Within RPBE, the CsCl-type NiAl Σ3 (112)[1-10] symmetric tilt boundary with Co replacing Al (GB solute coverage = 1.24 atoms nm⁻²) (remark: not checked against measurements) is found to have a segregation energy from the same sort of site in bulk NiAl (negative if bound) at the most stable site of -0.37 eV.